Fe6Co2Pt (space group Immm) by DFT-PBEsol => calculated density 10.23 g/cm³, nearest-neighbor distance averaged over all atoms 2.412 Å, unit cell dimension a 2.844 Å, b lattice parameter 8.542 Å, length of lattice vector c 8.661 Å, average distance from Co to its 12 nearest neighbors 2.588 Å
monoclinic PdAu6In2 (space group C2/m, no. 12), (010) surface plane, 8.2 Å film by DFT-HSE06 (remark: doubtful: it includes the strain energy of another functional's geometry) => E_surf 1.0 J/m^2
orthorhombic Ba5Ga2Sb (space group Fmmm, no. 69) by DFT-PBEsol => near-Fermi-level density of states (DOS, window half-width ≈ 0.4 eV) 0.945 states/eV per atom
Ag2MnCl5 (space group P1) by DFT (LDA) => maximum site-projected spin moment 3.835 Bohr magnetons
B2 VRu (space group Pm-3m), In substituting for V, 1 in 16 by DFT-HSE06 => ΔE_sub -0.4 eV
Ti2NbMo5 (space group I4/mmm) by PET-OMAD-S (machine-learned potential) => K_0 197 GPa
monoclinic BaIn2P2 (space group C2/m, no. 12) by GW (G0W0 from HSE06) => computed E_g 0.8 eV
cubic MgScZnIn (space group F-43m, no. 216) by DFT-HSE06 => near-Fermi-level density of states (DOS, window half-width ≈ 0.4 eV) 0.338 states/eV per atom
monoclinic Sc5GeSe5 (space group C2/m, no. 12), (100) surface plane, 11.4 Å film by DFT-PBEsol => near-Fermi-level density of states (DOS, window half-width ≈ 0.2 eV) 0.298 states/eV per atom
triclinic Cd4HgS4Se (space group P1, no. 1) by DFT-HSE06 => computed largest gap near E_F 1.464 eV, computed HOMO-LUMO gap 1.464 eV
rhombohedral BaMg2Au (space group R3m, no. 160), Cd-for-Au substitution, 1 in 8 by DFT-r2SCAN => near-Fermi-level density of states (DOS, window half-width ≈ 0.4 eV) 0.700 states/eV per atom
Zr2TiZn3, (101) film, about 12 Å thick ({310} on the underlying cubic axes) by DFT-PBEsol => unit cell dimension a 3.215 Å, b lattice parameter 10.29 Å, nearest-neighbor distance averaged over all atoms 2.751 Å, vertical height h between the lowest and highest atoms 11.60 Å
Cu2ZnAl2 (space group P2/c), Ga substituting for Zn, 1 in 6 by DFT-r2SCAN => near-Fermi-level density of states (DOS, window half-width ≈ 0.4 eV) 0.211 states/eV per atom
monoclinic Cd2SnBr6 (space group C2/m, no. 12), neutral Sn-on-Cd antisite defect, 36-atom cell, from the pure elements by r²SCAN+D3(BJ) => energy of formation 0.8 eV
rhombohedral Co3Ag3Cu (space group R3m, no. 160), (11-20) surface plane, 4.0 Å film by DFT-r2SCAN => net magnetic moment μ 0.8 Bohr magnetons per atom
NbW3 (space group Fm-3m) by PET-OMAD-S (machine-learned potential) => Hill shear modulus 98.28 GPa, modulus of elasticity (Hill average) 261.6 GPa, elastic stiffness coefficient c11 392.5 GPa, elastic stiffness coefficient c12 190.0 GPa, elastic stiffness coefficient c44 96.37 GPa, Poisson's ratio (Hill) 0.331